First-principles data

DFT-PBEsol gives AgAlTeSe in I212121 a CBM effective mass of 0.11 m_0.
LAK gives AgNa2Cl3 in I4/mmm a CBM effective mass of 0.41 m_0.